First-principles data

- NaLi$_2$MoO$_4$ in #113: r2SCAN formation energy from the elements -1.75 eV atom⁻¹
- V4Zn4Co in I4/mmm: r2SCAN formation energy from the elements 0.00 eV atom⁻¹